Simulation summary

Nb(OH)2F3 + H2O → Nb(OH)3F2 + HF (gas-phase protonolysis) by r2SCAN-D4//ωB97X-D3(BJ) (remark: the same calculation in ωB97M-V missed its lab check on activation energies; the saddle lies below the separated products; a lower saddle may exist) => activation enthalpy at 298 K (from separated reactants, singlet path) -1.3 kJ/mol
gas-phase oxidative addition WCp2 + SiH2Cl2 → W(SiH2Cl)Cp2Cl by PW6B95-D3(BJ)//ωB97X-D3(BJ) (remark: the same calculation in ωB97M-V missed its lab check on activation energies; strong spin-orbit coupling is left out) => activation enthalpy at 298 K (from separated reactants, triplet path) -11.4 kJ/mol
O-transfer channel of the gas-phase MoBr4 + N2O reaction leading to MoOBr4 + N2 by PW6B95-D3(BJ)//ωB97X-D3(BJ) (remark: the same calculation in ωB97M-V missed its lab check on activation energies; spin-contaminated; a far lower saddle may exist) => activation enthalpy at 298 K (from separated reactants, singlet path) 133.5 kJ/mol
GeH4 + SiHCl3 → GeH3SiCl3 + H2 (silylation, gas phase) by r2SCAN-D4//ωB97X-D3(BJ) (remark: not checked against measurements) => activation enthalpy at 298 K (from separated reactants, singlet path) 250.4 kJ/mol
gas-phase protolysis SiH(N(CH3)2)3 + CH3OH → Si(N(CH3)2)3(OCH3) + H2 by r2SCAN-D4//ωB97X-D3(BJ) (remark: the same calculation in ωB97M-V missed its lab check on activation energies) => activation enthalpy at 298 K (from separated reactants, singlet path) 110.7 kJ/mol
metathesis reaction NbH2Cl3 + SiH4 → NbH3Cl2 + SiH3Cl in the gas phase by r2SCAN-D4//ωB97X-D3(BJ) (remark: not checked against measurements; a lower saddle may exist) => activation enthalpy at 298 K (from separated reactants, singlet path) 72.4 kJ/mol
Nb(CH3)3Cl2 + N2H4 → Nb(NH2NH)(CH3)2Cl2 + CH4 (gas-phase protonolysis) by r2SCAN-D4//ωB97X-D3(BJ) (remark: the same calculation in ωB97M-V missed its lab check on activation energies) => activation enthalpy at 298 K (from separated reactants, singlet path) -1.0 kJ/mol
gas-phase reaction Mo(N(CH3)2)4 + Si(NH2)4 → Mo(NHSi(NH2)3)(N(CH3)2)3 + HN(CH3)2, second reactant: a molecular model of an amino group; surface modeled: silicon nitride by ωB97M-V//ωB97X-D3(BJ) (remark: not checked against measurements; another of the model's groups binds in the highest saddle, which may lie too low) => activation enthalpy at 298 K (from separated reactants, singlet path) 22.7 kJ/mol
oxidative addition of Si2H6 to Rh(hfac)(CO)2 in the gas phase, giving Rh(SiH3)2(hfac)(CO)2, hfac: hexafluoroacetylacetonate by PW6B95-D3(BJ)//ωB97X-D3(BJ) (remark: the same calculation in ωB97M-V missed its lab check on activation energies) => activation enthalpy at 298 K (from separated reactants, singlet path) 66.7 kJ/mol
the gas-phase reaction Ru(dmpd)2 + C6H5OH → Ru(OC6H5)(dmpd) + Hdmpd, second reactant: a molecular model of a phenolic hydroxyl; surface modeled: an oxidised carbon mask, or a resist; Hdmpd: 2,4-dimethyl-1,3-pentadiene, dmpd: 2,4-dimethylpentadienyl by r2SCAN-D4//ωB97X-D3(BJ) (remark: not checked against measurements; the saddle lies below the separated products; part of the path wasn't followed, so the barrier may be higher) => activation enthalpy at 298 K (from separated reactants, singlet path) 32.6 kJ/mol
the gas-phase protolysis SiF(OH)3 + H2O → Si(OH)4 + HF by PBE0-D3(BJ)//ωB97X-D3(BJ) (remark: the same calculation in ωB97M-V missed its lab check on activation energies) => activation enthalpy at 298 K (from separated reactants, singlet path) 88.1 kJ/mol
gas-phase ligand metathesis Sb(N(CH3)2)3 + Al(CH3)3 → Sb(N(CH3)2)2(CH3) + Al(N(CH3)2)(CH3)2 by ωB97M-V//ωB97X-D3(BJ) (remark: not checked against measurements) => activation enthalpy at 298 K (from separated reactants, singlet path) -14.6 kJ/mol